Computed values

Task: estimate the r2SCAN with a full core hole result for an O atom (of a hydroxyl; neighbours Ga at 1.90 Å (which has 4 O), Ga at 1.95 Å (5 O); H at 0.967 Å; 0.97 Å from the defect) at interstitial H (charge +1; as a hydroxyl; nearest metals Ga at 2.4 Å, Ga at 2.5 Å, Zn at 2.9 Å, In at 3.1 Å and Ga at 3.2 Å) in amorphous In-Ga-Zn-O (In:Ga:Zn = 1:2:1) (1 eV broadening applied, energy calibrant: measured ZnO peak) (remark: such values missed their lab check; a learned potential made the glass).
Answer: O K-edge absorption onset at a cross section of 0.25 Mb 534.02 eV, centroid energy of the O K-edge absorption spectrum between 528 and 548 eV 539.52 eV, oxygen K-edge absorption peak energy (1st of 2 peaks) 536.9 eV and energy position of oxygen K-edge XANES peak 2 of 2 542.2 eV

Q: What does PBEsol + transition-state theory with r2SCAN vibrations give for Al₆Re (Cmcm, no. 63) (0.2 at% Al above stoichiometry) (remark: the same calculation in r2SCAN missed its lab check on diffusion in compounds; a lower path may exist)?
A: The activation energy for net-transport (not tracer) diffusion of Al along the a axis at 300 °C is 1.76 eV, the lg D of Al parallel to a at 100 °C, mass-transport diffusivity rather than tracer diffusivity, D in cm² s⁻¹ is -26.4, the lg D of Al parallel to a at 300 °C, mass-transport diffusivity rather than tracer diffusivity, D in cm² s⁻¹ is -18.1 and the lg D of Al parallel to a at 400 °C, mass-transport diffusivity rather than tracer diffusivity, D in cm² s⁻¹ is -15.8.

Q: What does r2SCAN on HSE06 geometries give for Rhᵢ in α-Al₂O₃ (R3̄c, no. 167) (charge +1, spin 1, about S6 symmetry, nucleus: Al with 6 O at 1.85 to 1.97 Å, 6.61 Å from the atom with the most spin, mean of 6 alike)?
A: The quadrupole coupling constant C_Q(²⁷Al) is 2.02 MHz and the spin density integrated over the atom's Voronoi cell is 0.000 electrons.

Task: estimate the r2SCAN ΔSCF on r2SCAN+rVV10 geometries result for an N atom (in C2H6N; bonded to 2 C, and to Hf of the surface; N-C 1.45 to 1.46 Å, N-surface Hf 2.14 Å) of the adsorbed product of the step Hf(NMe2)3* → Hf(NMe2)2* + NMe2* (earlier: Hf(NMe2)4 dissociates at its bond to NMe2) on HfO₂(1̄11) (monoclinic, clean surface) (areal coverage of 0.76 per square nanometer) (remark: not checked against measurements; the product may have lower forms).
Answer: N 1s core-level shift with respect to N bound to 2 C and Hf in gas-phase Hf(NMe2)4 -0.82 eV, initial-state component of the N 1s XPS chemical shift with respect to N bonded to 2 C and Hf in gaseous tetrakis(dimethylamido)hafnium 0.26 eV and screening contribution ΔE_scr to the N 1s XPS shift from N with 2 C and one Hf as nearest neighbours in Hf(NMe2)4 vapour -1.08 eV

Q: What does r2SCAN+rVV10 give for a top Pb atom (originally bonded to 7 F) carrying 2 Cl (the surface has 2 F fewer) on PbF₂ (β polymorph), (111) surface (A = 1.35 nm² per surface cell)?
A: The Bader net atomic charge (NAC) of Pb is 1.52 e, the total ligand charge from Bader analysis is -1.48 e, the outward shift of the Pb atom is -0.15 Å, the d_min(Pb–surface) is 2.38 Å and the no. of Pb-surface bonds left is 5.

Task: estimate the HSE06 result for Ga on Zr's site next to Ta on Zr's site in monoclinic ZrO2 (P21/c) (in its lowest form at each charge) (remark: the supercell may bias an open shell's anisotropy; not checked against measurements).
Answer: P_min (q = -1, E_F at VBM), lowest principal value of the elastic dipole tensor P_ij (P > 0 for expansion) -17.0 eV, intermediate principal component of the defect elastic dipole in charge state -1, Fermi energy at the valence-band maximum, positive for a defect that expands the host -4.5 eV and largest elastic dipole eigenvalue at charge -1, Fermi energy at the valence-band maximum (positive if the lattice expands) -1.6 eV

Task: estimate the DD-PBE0 on HSE06 geometries result for vanadium substituting for zinc in wurtzite ZnO (charge +1, spin 1, about C3v symmetry, nucleus: V with 4 O at 1.91 to 1.92 Å, part of the defect and with the most spin) (remark: not checked against measurements).
Answer: C_Q(⁵¹V) 0.00 MHz

Q: What does r²SCAN give for Fd-3m Ge_(1−x)Mg_x with x = 1.56% (6.8×10²⁰ substitutional Mg atoms per cm³) (regularly spaced neutral dopants, constrained to the pristine r2SCAN cell, no SO coupling, CBM assigned to the L point) (remark: the same calculation in HSE06 missed its lab check)?
A: The increase in the optical gap ΔE_g,opt (undoped host, equal hole density in jellium) is 0.915 eV, the m*_h,opt of the undoped host at matched carrier density with jellium compensation is 0.319 m_0 and the unscreened Drude plasma frequency of the pure host with equivalent jellium-compensated hole doping is 2.43 eV.

Task: estimate the HSE06 on HSE06+D3(BJ) geometries result for a Mo atom (bonded to 5 S at 2.36 to 2.38 Å; 2.3 Å from the defect's centre; 3.0 Å into the monolayer MoS2 from the other interface) at an S vacancy (charge -1; spin moment 1 μB; 1.6 Å into the monolayer MoS2 from the interface) in a stack of amorphous Al₂O₃ film on a monolayer of MoS₂ (remark: one small model of the interface).
Answer: IAO-derived net atomic charge q(Mo) in the ground state 0.36 e

Task: estimate the RPBE//rev-vdW-DF2 result for the reaction H₂* → 2 H* on Al/Co-terminated CoAl(110) precovered with 7.7 Cl per nm² (lateral cell area: 0.91 nm²) (remark: the program warned about an electronic state).
Answer: reverse activation barrier from the separately adsorbed products 2.12 eV and saddle-point energy with respect to the gaseous reactant 1.44 eV

Q: What does HSE06 give for an interstitial O atom close to the interface between SiO₂ and 4H-SiC(112̄0) (0.4 Å into amorphous SiO₂ from interface 2, bonded to 1 C + 2 Si at charge 0 and to 2 Si at charge -2) (remark: one site in one model; its rebonding leaves an atom further out short of a bond; its depth differs with its charge; this method missed its lab check)?
A: The E_vert(-1 → -2) − E_V in 4H-SiC is 2.49 eV, the E(q = -2, geometry of q = -1) − E(q = -2, relaxed geometry) is 0.54 eV and the ΔQ (-1/-2) is 2.4 amu^½ Å.

Q: What does LAK on r2SCAN geometries give for an O atom (bonded to 1 Ga and 3 Zn; 3.17 Å from the defect) at an O vacancy (charge +2; the missing O was bonded to 1 Ga and 3 Zn; nearest metals Zn at 2.1 Å, Zn at 2.3 Å, Ga at 2.9 Å, Zn at 2.9 Å and Zn at 3.4 Å) in amorphous In-Ga-Zn-O (In:Ga:Zn = 1:1:2) (remark: such values missed their lab check; a learned potential made the glass)?
A: The ¹⁷O quadrupole coupling C_Q (eQV_zz/h) is 3.58 MHz.

Task: estimate the r2SCAN+rVV10 result for a parallel bilayer of CdCl2 on SnSe2 sliding from AbC AbC to AbC BcA stacking (sites lettered from the bottom, anions in capitals, strained to a common lattice) (remark: not checked against measurements).
Answer: in-plane lattice constant 3.815 Å, in-plane biaxial strain of the SnSe₂ layer -0.03 %, in-plane biaxial strain of the CdCl₂ layer 0.06 %, change in the electrostatic potential step (top vacuum minus bottom vacuum) -19.9 mV, switchable 2D polarisation (half the magnitude of the change in vertical dipole per unit area) 0.088 pC/m and interlayer binding energy, AbC AbC stacking 12.82 meV/Å^2

Q: What does r2SCAN on HSE06 geometries give for Zr on Ga's site in zinc-blende GaP (F-43m) (charge -1, spin 1, about Td symmetry, nucleus: Ga with 4 P at 2.35 to 2.36 Å, 7.72 Å from the atom with the most spin, mean of 12 alike)?
A: The spin density integrated over the atom's Voronoi cell is 0.003 electrons.

Q: What does r2SCAN ΔSCF on r2SCAN+rVV10 geometries give for an N atom (in C8H22N2Si; bonded to H, C and Si) of reacted SiH2(NHtBu)2 (turned into C8H23N2Si (with H from the slab, on Ru)) on (0001) surface of ruthenium with every fcc hollow occupied by one hydrogen atom (areal coverage of 0.63 per square nanometer) (remark: not checked against measurements; other products may be lower)?
A: The core-level N 1s binding-energy shift (relative to N bonded to H, C and Si in gaseous SiH2(NHtBu)2, after adding the adsorbate-free surface's work function) is -0.05 eV, the initial-state part of the N 1s shift (relative to N bonded to H, C and Si in gaseous SiH2(NHtBu)2, after adding the adsorbate-free surface's work function) is 1.85 eV and the final-state (screening) part of the N 1s shift (relative to N bonded to H, C and Si in gaseous SiH2(NHtBu)2, after adding the adsorbate-free surface's work function) is -1.90 eV.

Q: What does r2SCAN-D4//rev-vdW-DF2 give for solid Cr(C10H15N)(CO)3 (C10H15N has SMILES CC(c1ccccc1)N(C)C) (molecular crystal, P212121, Z = 4 (primitive cell)) (remark: the same calculation in rev-vdW-DF2 missed its lab check on differences between like compounds; melting and decomposition are ignored; this method overstates metal-organics' vapor pressures, on average over tenfold)?
A: The decadic logarithm of the saturation pressure p_sat in Pa at 25 °C is -1.4, the decadic logarithm of the saturation pressure p_sat in Pa at 75 °C is 1.2, the decadic logarithm of the saturation pressure p_sat in Pa at 125 °C is 3.1, the decadic logarithm of the saturation pressure p_sat in Pa at 175 °C is 4.6 and the T_sub at a vapor pressure of 1 Torr is 371 K.

Task: estimate the r2SCAN+rVV10 with PBEsol's Born charges and ε∞ result for B1 CaO with 8 substitutional Sr on the Ca sublattice per 16-formula-unit supercell (single SQS realization, relaxed to zero stress then held at constant strain, P1 symmetry, a ≤ b ≤ c in the pseudocubic frame, monodomain state at 0 K) (remark: this method missed its lab check).
Answer: Tr(ε_static)/3 18.8, static dielectric constant along a 19.3, static ε_r along b 18.5 and static relative permittivity along the c axis 18.5

Task: estimate the r²SCAN result for an O atom (neighbours Ga at 1.86 Å (which has 5 O), Ga at 1.92 Å (3 O), In at 2.21 Å (6 O); 2.36 Å from the defect) at an O vacancy with one H 2.9 Å away (charge -1; as H on metal; the missing O was bonded to 1 In and 2 Ga; the metals nearest to the vacant site are Ga at 1.4 Å, Ga at 1.6 Å, In at 2.2 Å, Ga at 2.8 Å and Ga at 3.5 Å) in amorphous In-Ga-Zn-O (In:Ga:Zn = 2:3:1) (remark: such values missed their lab check; a learned potential made the glass; metals trap two of the electrons, and in HSE06 such forms are almost never as stable as charge +1).
Answer: ¹⁷O quadrupole coupling C_Q (eQV_zz/h) 6.98 MHz and quadrupolar asymmetry parameter η_Q 0.32

Q: What does r2SCAN+rVV10 give for the band of the bend of OH bonded to Si (the 3rd highest in wavenumber of 6 such; one mode per cell) at the reacting site before the step Si-O-H* + HfCl4 → Si-O-HfCl3* + HCl (earlier: SiCl4 binds at O-H and loses Cl as HCl, then H2O replaces the grafted group's Cl with OH, releasing HCl (three times)) on (101)-oriented alpha-cristobalite SiO₂ with 4.9 Q3 Si-OH surface sites per nm² (A_cell = 1.6 nm²) (remark: such values missed their lab check in r2SCAN+rVV10)?
A: The ω_harm is 1036 cm-1.

Q: What does HSE06 on r2SCAN geometries give for an O atom (bonded to 1 In and 2 Ga; 2.73 Å from the defect) at interstitial H (charge -1; as a hydroxyl; nearest metals In at 2.6 Å, Ga at 2.7 Å, In at 2.8 Å, Ga at 2.8 Å and In at 2.8 Å) in amorphous In-Ga-Zn oxide (In:Ga:Zn = 2:2:1) (remark: such values missed their lab check; a learned potential made the glass; metals trap two of the electrons, and in HSE06 such forms are almost never as stable as charge +1; includes a lasting rearrangement of the glass)?
A: The ¹⁷O quadrupole coupling C_Q (eQV_zz/h) is 5.81 MHz.

Q: What does r2SCAN+rVV10 give for a parallel bilayer of GaSe-type AlSe on SnS2 midway between AbC AbbA and AbC BccB stacking (bottom-up stacking notation, uppercase anions, strained into a commensurate 1×1 cell) (remark: not checked against measurements)?
A: The energy relative to AbC AbbA stacking is 13.65 meV per unit cell, the distance from the top atomic plane of the lower layer to the bottom atomic plane of the upper layer is 3.323 Å and the electrostatic potential difference (vacuum above minus vacuum below) is 73.5 mV.

Q: What does TASK on r2SCAN geometries give for cubic BN (F-43m) with Sn on 6.25% of the B sites (5.3×10²¹ cm⁻³) (periodic array of neutral dopants, at the undoped r2SCAN lattice, no spin-orbit coupling) (remark: not checked against measurements)?
A: The ratio of free-electron concentration to dopant concentration is 1.

Task: estimate the harmonic transition-state theory on rev-vdW-DF2 result for the reaction MoO2(acac)2* + H* → MoO2(acac)* + Hacac* on Mo(321) precovered with 7.8 H per nm² (1.67 nm² cell, Hacac: acetylacetone (enol), acac: acetylacetonate) (remark: this method missed its lab check on clean surfaces' barriers; the barrier may be far too high, as the path may not begin at the reactant's lowest pose; DFT didn't follow the whole path; may be too fast, as any rise to the separated fragments isn't counted).
Answer: log10 of the forward rate coefficient in s⁻¹ per surface site at 200 °C, for unit coverages of the reactants -5.4, log10 of the forward rate coefficient in s⁻¹ per surface site at 300 °C, for unit coverages of the reactants -2.1 and log10 of the forward rate coefficient in s⁻¹ per surface site at 400 °C, for unit coverages of the reactants 0.2

Q: What does LAK on r2SCAN geometries give for O-doped 4H-SiC (P6₃mc, 3.0×10²¹ cm⁻³, 6.25% of C sites substituted) (periodic array of neutral dopants, hexagonal site beside 4 Si, at the undoped r2SCAN lattice, site symmetry m, no SOC) (remark: not checked against measurements; the structure may be peculiar to so small a cell; another form is close in energy, and other methods may prefer it)?
A: The shift of the valence band maximum on doping, referenced to the host atomic cores is -0.186 eV, the Bloch spectral weight of the VB edge is 82 % and the atom-projected weight of O at the valence band edge E_V is 1.0 %.